Simulation summary

Formula; Space group; Functional; Result
GaYGe; P3m1; r2SCAN meta-GGA; "mean atoms-in-molecules (AIM) basin volume for Y 16.6 Å3; mean atoms-in-molecules (AIM) basin volume for Ga 20.9 Å3; mean atoms-in-molecules (AIM) basin volume for Ge 25.5 Å3"
MgGeS3O12; R3c; r2SCAN meta-GGA; "mean atoms-in-molecules (AIM) basin volume for Mg 4.7 Å3; mean atoms-in-molecules (AIM) basin volume for Ge 5.9 Å3; mean atoms-in-molecules (AIM) basin volume for S 3.4 Å3; mean atoms-in-molecules (AIM) basin volume for O 15.3 Å3"
SbS; P-3m1; r²SCAN+rVV10; "mean atoms-in-molecules (AIM) basin volume for Sb 24.6 Å3; mean atoms-in-molecules (AIM) basin volume for S 27.0 Å3"
Ag3AsS4; Pmn21; r2SCAN meta-GGA; "mean atoms-in-molecules (AIM) basin volume for Ag 21.9 Å3; mean atoms-in-molecules (AIM) basin volume for As 14.8 Å3; mean atoms-in-molecules (AIM) basin volume for S 25.0 Å3"
La3FeIn3Ge2; P-62m; r2SCAN meta-GGA; "mean atoms-in-molecules (AIM) basin volume for La 23.8 Å3; mean atoms-in-molecules (AIM) basin volume for Fe 18.6 Å3; mean atoms-in-molecules (AIM) basin volume for In 25.3 Å3; mean atoms-in-molecules (AIM) basin volume for Ge 28.6 Å3"
K6InS4; P63mc; r²SCAN+rVV10; "mean atoms-in-molecules (AIM) basin volume for K 24.2 Å3; mean atoms-in-molecules (AIM) basin volume for In 19.1 Å3; mean atoms-in-molecules (AIM) basin volume for S 40.7 Å3"
ZrPuK2Te4; P2/m; r²SCAN+rVV10; "mean atoms-in-molecules (AIM) basin volume for K 22.1 Å3; mean atoms-in-molecules (AIM) basin volume for Pu 23.2 Å3; mean atoms-in-molecules (AIM) basin volume for Zr 16.7 Å3; mean atoms-in-molecules (AIM) basin volume for Te 46.6 Å3"
Y2NiAu3Al4; P-4m2; r2SCAN meta-GGA; "mean atoms-in-molecules (AIM) basin volume for Y 16.1 Å3; mean atoms-in-molecules (AIM) basin volume for Ni 20.3 Å3; mean atoms-in-molecules (AIM) basin volume for Au 33.5 Å3; mean atoms-in-molecules (AIM) basin volume for Al 8.5 Å3"
InMg2Ba3; Cmmm; r2SCAN meta-GGA; "mean atoms-in-molecules (AIM) basin volume for Ba 34.7 Å3; mean atoms-in-molecules (AIM) basin volume for Mg 44.3 Å3; mean atoms-in-molecules (AIM) basin volume for In 51.3 Å3"
GaMnAg2S4; I-4; r2SCAN meta-GGA; "mean atoms-in-molecules (AIM) basin volume for Ag 21.3 Å3; mean atoms-in-molecules (AIM) basin volume for Mn 13.2 Å3; mean atoms-in-molecules (AIM) basin volume for Ga 12.5 Å3; mean atoms-in-molecules (AIM) basin volume for S 26.2 Å3"
Hf5Ge4; Pnma; r2SCAN meta-GGA; "mean atoms-in-molecules (AIM) basin volume for Hf 15.3 Å3; mean atoms-in-molecules (AIM) basin volume for Ge 22.7 Å3"
CuPt5Si; P4/mmm; r2SCAN meta-GGA; "mean atoms-in-molecules (AIM) basin volume for Pt 17.5 Å3; mean atoms-in-molecules (AIM) basin volume for Cu 10.3 Å3; mean atoms-in-molecules (AIM) basin volume for Si 7.1 Å3"
In2SrBa2Sb4; C2/m; r²SCAN+rVV10; "mean atoms-in-molecules (AIM) basin volume for Ba 30.5 Å3; mean atoms-in-molecules (AIM) basin volume for Sr 20.6 Å3; mean atoms-in-molecules (AIM) basin volume for In 26.1 Å3; mean atoms-in-molecules (AIM) basin volume for Sb 45.6 Å3"
Ca6AgAu2; Immm; r2SCAN meta-GGA; "mean atoms-in-molecules (AIM) basin volume for Ca 19.8 Å3; mean atoms-in-molecules (AIM) basin volume for Ag 57.0 Å3; mean atoms-in-molecules (AIM) basin volume for Au 48.6 Å3"
C6H10N8S2; C2/c; r²SCAN+rVV10; "mean atoms-in-molecules (AIM) basin volume for C 8.5 Å3; mean atoms-in-molecules (AIM) basin volume for H 5.9 Å3; mean atoms-in-molecules (AIM) basin volume for N 12.5 Å3; mean atoms-in-molecules (AIM) basin volume for S 25.0 Å3"
CsKIrF6; P312; r2SCAN meta-GGA; "mean atoms-in-molecules (AIM) basin volume for Cs 38.1 Å3; mean atoms-in-molecules (AIM) basin volume for K 19.9 Å3; mean atoms-in-molecules (AIM) basin volume for Ir 12.4 Å3; mean atoms-in-molecules (AIM) basin volume for F 16.9 Å3"
InRh2Ca8; C2; r2SCAN meta-GGA; "mean atoms-in-molecules (AIM) basin volume for Ca 21.5 Å3; mean atoms-in-molecules (AIM) basin volume for Rh 57.5 Å3; mean atoms-in-molecules (AIM) basin volume for In 64.7 Å3"
Bi3Zn2Sr2; Cmcm; r²SCAN+rVV10; "mean atoms-in-molecules (AIM) basin volume for Sr 21.4 Å3; mean atoms-in-molecules (AIM) basin volume for Zn 19.0 Å3; mean atoms-in-molecules (AIM) basin volume for Bi 41.4 Å3"
V2MgBa2Si4O14; P1; r²SCAN+U; "mean atoms-in-molecules (AIM) basin volume for Ba 23.6 Å3; mean atoms-in-molecules (AIM) basin volume for Mg 5.2 Å3; mean atoms-in-molecules (AIM) basin volume for V 9.3 Å3; mean atoms-in-molecules (AIM) basin volume for Si 2.8 Å3; mean atoms-in-molecules (AIM) basin volume for O 16.1 Å3"
In4PtNi; P4/mmm; r2SCAN meta-GGA; "mean atoms-in-molecules (AIM) basin volume for Ni 16.6 Å3; mean atoms-in-molecules (AIM) basin volume for Pt 25.3 Å3; mean atoms-in-molecules (AIM) basin volume for In 20.6 Å3"
TiIn2CaO6; R3; r2SCAN meta-GGA; "mean atoms-in-molecules (AIM) basin volume for Ca 11.4 Å3; mean atoms-in-molecules (AIM) basin volume for In 12.2 Å3; mean atoms-in-molecules (AIM) basin volume for Ti 7.1 Å3; mean atoms-in-molecules (AIM) basin volume for O 13.6 Å3"
Pt5FeSb; P4/mmm; r2SCAN meta-GGA; "mean atoms-in-molecules (AIM) basin volume for Fe 9.6 Å3; mean atoms-in-molecules (AIM) basin volume for Pt 18.1 Å3; mean atoms-in-molecules (AIM) basin volume for Sb 17.1 Å3"
Na2Ca3PuS6; C2/m; r2SCAN meta-GGA; "mean atoms-in-molecules (AIM) basin volume for Na 9.1 Å3; mean atoms-in-molecules (AIM) basin volume for Ca 13.3 Å3; mean atoms-in-molecules (AIM) basin volume for Pu 19.0 Å3; mean atoms-in-molecules (AIM) basin volume for S 32.8 Å3"
PtY2Te; R-3m; r²SCAN+rVV10; "mean atoms-in-molecules (AIM) basin volume for Y 16.0 Å3; mean atoms-in-molecules (AIM) basin volume for Pt 34.8 Å3; mean atoms-in-molecules (AIM) basin volume for Te 40.2 Å3"